DFT results

α-Al2O3 (R-3c), zinc incorporated on the aluminum sublattice paired with an interstitial hydrogen atom, M_tot = 2 μ_B at q = +2, M_tot = 1 μ_B at q = +1 by HSE06 (remark: it has rearranged away from the named sites) → configuration coordinate displacement ΔQ for the +2/+1 transition 6.54 amu^½ Å, maximum atomic displacement between charge states +2 and +1 0.77 Å
AlAs (F-43m) with Mg on 3.12% of the Al sites (6.8×10²⁰ cm⁻³), periodic array of neutral dopants, at the undoped r2SCAN lattice, no spin-orbit coupling by TASK on r2SCAN geometries (remark: not checked against measurements) → penetration of the Fermi level into the valence band 0.124 eV, EC − EF 2.551 eV
gaseous NbCl5(OMe2), name: pentachloro(dimethyl ether)niobium by ωB97X-D3(BJ) → θ_max(Cl–Nb–O) 179 deg
Co on the Ni sublattice at the Σ5 (310)[001] symmetric tilt GB of NiSi2 with the fluorite structure, solute coverage of one atom per 0.92 nm² by PBEsol (remark: not checked against measurements; the fracture surfaces are metastable; the cut leaves faces that lie above the crystal's plain ones) → ΔW_sep per solute atom (Rice-Wang), solute at the most stable site of either fracture surface, negative for embrittlement 0.33 eV